Calculated properties

compound & case & functional & remark & result \\
\hline
wz-GaN:Be,Si with 16.7% Be and 16.7% Si as percentages of all cation sites & stress-free, single Ga$_{32}$Be$_8$Si$_8$N$_{48}$ special quasirandom structure, collective polarization reversal through the hexagonal-BN-like intermediate & r2SCAN+rVV10 & not checked against measurements & transition-state energy for polarization switching, relative to the initial polar state 489.7 meV per formula unit; end-point energy difference of the switching path (final minus initial) at fixed dopant arrangement 0.9 meV per formula unit; ½ΔP on switching, c-axis component 142.4 μC/cm² \\
polar orthorhombic Hf$_{0.5}$Zr$_{0.5}$O$_2$ (space group 29) with cation-site Gd at 12.5% and compensating O vacancies on 3.12% of the O sublattice & biaxially strained (0%) (111) film, single Hf$_{14}$Zr$_{14}$Gd$_4$O$_{62}$ SQS, coherent polarization reversal, O-crossing path through Pbcm (cation planes traversed) & LDA & not checked against measurements & transition-state energy for polarization switching, relative to the initial polar state 166.3 meV per formula unit; end-point energy difference of the switching path (final minus initial) at fixed dopant arrangement 24.2 meV per formula unit; ½ΔP on switching, c-axis component 71.5 μC/cm² \\
wurtzite ZnO with Se on 8.33% of the anion sites & stress-free, Zn48O44Se4 cell, uniform polarization reversal through the layered hexagonal structure & GGA-PBEsol & not checked against measurements & transition-state energy for polarization switching, relative to the initial polar state 175.4 meV per formula unit; end-point energy difference of the switching path (final minus initial) at fixed dopant arrangement 0.0 meV per formula unit; ½ΔP on switching, c-axis component 81.7 μC/cm² \\
polar orthorhombic HfO$_2$ (space group 29) with cation-site Y at 12.5% and compensating O vacancies on 3.12% of the O sublattice & film orientation (111), 0% biaxial strain, single quasi-random Hf$_{28}$Y$_4$O$_{62}$ supercell, lowest unconstrained path located for switching 32 formula units & HSE06 on r2SCAN+rVV10 geometries & not checked against measurements & transition-state energy for polarization switching, relative to the initial polar state 34.5 meV per formula unit \\
wz-AlN:Mg,Si with 8.33% Mg and 8.33% Si as percentages of all cation sites & biaxially strained (-2%) (0001) film, single Al$_{40}$Mg$_4$Si$_4$N$_{48}$ SQS, coherent polarization reversal through the layered hexagonal phase & HSE06 on r2SCAN+rVV10 geometries & not checked against measurements & transition-state energy for polarization switching, relative to the initial polar state 577.0 meV per formula unit \\
wurtzite-structure ZnO with 8.33% of its cation sites occupied by Cd & biaxially strained (0%) (0001) film, single Zn$_{44}$Cd$_4$O$_{48}$ SQS, coherent polarization reversal through the layered hexagonal phase & GGA-PBEsol & not checked against measurements & transition-state energy for polarization switching, relative to the initial polar state 241.4 meV per formula unit; end-point energy difference of the switching path (final minus initial) at fixed dopant arrangement 0.0 meV per formula unit; ½ΔP on switching, c-axis component 83.6 μC/cm² \\
polar orthorhombic (Pca21) Hf0.5Zr0.5O2 with Ba on 6.25% of the cation sites and compensating vacancies on 3.12% of the O sites & (001) film at 0% biaxial strain, one quasi-random Hf15Zr15Ba2O62 cell, uniform polarization reversal with oxygen crossing the cation planes, through Pbcm & r2SCAN+rVV10 & not checked against measurements & transition-state energy for polarization switching, relative to the initial polar state 128.0 meV per formula unit; end-point energy difference of the switching path (final minus initial) at fixed dopant arrangement 0.1 meV per formula unit; ½ΔP on switching, c-axis component 60.0 μC/cm² \\
polar orthorhombic Hf$_{0.5}$Zr$_{0.5}$O$_2$ (space group 29) with cation-site Eu at 6.25% and compensating O vacancies on 1.56% of the O sublattice & zero pressure, single Hf$_{15}$Zr$_{15}$Eu$_2$O$_{63}$ SQS realization, lowest switching path found with all atoms free to move independently, 32 f.u. & r2SCAN+rVV10 & not checked against measurements & transition-state energy for polarization switching, relative to the initial polar state 41.5 meV per formula unit \\
wurtzite Zn0.67Mg0.33O with Zr on 4.17% of the cation sites and compensating vacancies on 4.17% of the cation sites & stress-free, one quasi-random Zn28Mg16Zr2O48 cell, uniform polarization reversal through the layered hexagonal structure & r2SCAN+rVV10 & not checked against measurements & transition-state energy for polarization switching, relative to the initial polar state 17.8 meV per formula unit; end-point energy difference of the switching path (final minus initial) at fixed dopant arrangement -0.8 meV per formula unit; ½ΔP on switching, c-axis component 65.5 μC/cm² \\
wurtzite AlN with Ga on 4.17% of the cation sites and Gd on 4.17% of the cation sites & stress-free, one quasi-random Al44Ga2Gd2N48 cell, uniform polarization reversal through the layered hexagonal structure & GGA-PBEsol & not checked against measurements & transition-state energy for polarization switching, relative to the initial polar state 209.4 meV per formula unit; end-point energy difference of the switching path (final minus initial) at fixed dopant arrangement 0.9 meV per formula unit \\
polar orthorhombic Hf$_{0.75}$Zr$_{0.25}$O$_2$ (space group 29) with cation-site Mg at 6.25% and compensating O vacancies on 3.12% of the O sublattice & stress-free, single Hf$_{23}$Zr$_7$Mg$_2$O$_{62}$ special quasirandom structure, collective polarization reversal through the Pbcm intermediate with oxygen crossing the cation planes & HSE06 on r2SCAN+rVV10 geometries & not checked against measurements & transition-state energy for polarization switching, relative to the initial polar state 184.5 meV per formula unit \\
wz-GaN:Mg,Zr with 16.7% Mg and 16.7% Zr as percentages of all cation sites & biaxially strained (+2%) (0001) film, single Ga$_{32}$Mg$_8$Zr$_8$N$_{48}$ SQS, coherent polarization reversal through the layered hexagonal phase & LDA & not checked against measurements & transition-state energy for polarization switching, relative to the initial polar state 229.7 meV per formula unit; end-point energy difference of the switching path (final minus initial) at fixed dopant arrangement -1.3 meV per formula unit; ½ΔP on switching, c-axis component 109.6 μC/cm² \\
polar orthorhombic (Pca21) HfO2 with Si on 6.25% of the cation sites and Ti on 6.25% of the cation sites & stress-free, one quasi-random Hf28Si2Ti2O64 cell, uniform polarization reversal with the polar and spacer layers swapping roles & GGA-PBEsol & not checked against measurements; the polar phase is strongly distorted & transition-state energy for polarization switching, relative to the initial polar state 22.6 meV per formula unit; end-point energy difference of the switching path (final minus initial) at fixed dopant arrangement 1.2 meV per formula unit; ½ΔP on switching, c-axis component 33.8 μC/cm² \\
wurtzite AlN with Mg on 16.7% of the cation sites and Hf on 16.7% of the cation sites & (0001) film at -2% biaxial strain, one quasi-random Al32Mg8Hf8N48 cell, lowest unconstrained path found for polarization reversal in 48 formula units & HSE06 on r2SCAN+rVV10 geometries & not checked against measurements & transition-state energy for polarization switching, relative to the initial polar state 64.5 meV per formula unit \\
wz-GaN:Zn,Zr with 8.33% Zn and 8.33% Zr as percentages of all cation sites & biaxially strained (-2%) (0001) film, single Ga$_{40}$Zn$_4$Zr$_4$N$_{48}$ SQS, coherent polarization reversal through the layered hexagonal phase & r²SCAN & not checked against measurements & transition-state energy for polarization switching, relative to the initial polar state 536.5 meV per formula unit; end-point energy difference of the switching path (final minus initial) at fixed dopant arrangement 2.4 meV per formula unit; ½ΔP on switching, c-axis component 135.4 μC/cm² \\
polar orthorhombic ZrO$_2$ (space group 29) with cation-site Er at 6.25% and compensating O vacancies on 1.56% of the O sublattice & film orientation (111), -2% biaxial strain, single quasi-random Zr$_{30}$Er$_2$O$_{63}$ supercell, lowest unconstrained path located for switching 32 formula units & r2SCAN+rVV10 & not checked against measurements & transition-state energy for polarization switching, relative to the initial polar state 23.0 meV per formula unit \\
polar orthorhombic ZrO$_2$ (space group 29) with cation-site Sc at 12.5% and compensating O vacancies on 3.12% of the O sublattice & film orientation (001), -2% biaxial strain, single quasi-random Zr$_{28}$Sc$_4$O$_{62}$ supercell, lowest unconstrained path located for switching 32 formula units & r2SCAN+rVV10 & not checked against measurements; the polar phase is strongly distorted; the path passes a structure below both polar states; its saddle is one of uniform reversal & transition-state energy for polarization switching, relative to the initial polar state 7.6 meV per formula unit \\
polar Pca2₁ phase of ZrO$_2$ with 6.25 cat.% La and 6.25 cat.% Nb & (001) thin film, in-plane biaxial strain -2%, one Zr$_{28}$La$_2$Nb$_2$O$_{64}$ quasirandom supercell, homogeneous ferroelectric switching along the polar/spacer layer-exchange path & HSE06 on r2SCAN+rVV10 geometries & not checked against measurements & transition-state energy for polarization switching, relative to the initial polar state 26.2 meV per formula unit \\
polar orthorhombic (Pca21) ZrO2 with Sc on 6.25% of the cation sites and W on 3.12% of the cation sites & stress-free, one quasi-random Zr29Sc2WO64 cell, uniform polarization reversal with the polar and spacer layers swapping roles & r²SCAN & not checked against measurements; another path to the same state is lower & transition-state energy for polarization switching, relative to the initial polar state 63.1 meV per formula unit \\
polar Pca2₁ phase of HfO$_2$ with 3.12 cat.% Ba and 3.12 cat.% Mo & stress-free, single Hf$_{30}$BaMoO$_{64}$ special quasirandom structure, collective polarization reversal through the Pbcm intermediate with oxygen crossing the cation planes & GGA-PBEsol & not checked against measurements & transition-state energy for polarization switching, relative to the initial polar state 146.3 meV per formula unit; end-point energy difference of the switching path (final minus initial) at fixed dopant arrangement 1.6 meV per formula unit; ½ΔP on switching, c-axis component 68.1 μC/cm² \\
wz-AlN:Ca,Zr with 8.33% Ca and 8.33% Zr as percentages of all cation sites & biaxially strained (+1%) (0001) film, single Al$_{40}$Ca$_4$Zr$_4$N$_{48}$ SQS, coherent polarization reversal through the layered hexagonal phase & r²SCAN & not checked against measurements & transition-state energy for polarization switching, relative to the initial polar state 304.1 meV per formula unit; end-point energy difference of the switching path (final minus initial) at fixed dopant arrangement 13.2 meV per formula unit; ½ΔP on switching, c-axis component 116.7 μC/cm² \\
polar orthorhombic HfO$_2$ (space group 29) with cation-site Y at 6.25% and compensating O vacancies on 1.56% of the O sublattice & biaxially strained (+1%) (111) film, single Hf$_{30}$Y$_2$O$_{63}$ SQS, coherent polarization reversal through the tetragonal structure & r²SCAN & not checked against measurements; the tetragonal structure is distorted & transition-state energy for polarization switching, relative to the initial polar state 69.5 meV per formula unit; end-point energy difference of the switching path (final minus initial) at fixed dopant arrangement 15.6 meV per formula unit; ½ΔP on switching, c-axis component 45.0 μC/cm² \\
polar orthorhombic HfO$_2$ (space group 29) with cation-site Pr at 12.5% and compensating O vacancies on 3.12% of the O sublattice & zero pressure, single Hf$_{28}$Pr$_4$O$_{62}$ SQS realization, lowest switching path found with all atoms free to move independently, 32 f.u. & r²SCAN & not checked against measurements; the polar phase is strongly distorted & transition-state energy for polarization switching, relative to the initial polar state 61.3 meV per formula unit \\
wurtzite Al0.75Sc0.25N with Mg on 8.33% of the cation sites and Hf on 8.33% of the cation sites & stress-free, one quasi-random Al28Sc12Hf4Mg4N48 cell, uniform polarization reversal through the layered hexagonal structure & GGA-PBEsol & not checked against measurements & transition-state energy for polarization switching, relative to the initial polar state 28.1 meV per formula unit; end-point energy difference of the switching path (final minus initial) at fixed dopant arrangement 5.2 meV per formula unit; ½ΔP on switching, c-axis component 101.3 μC/cm² \\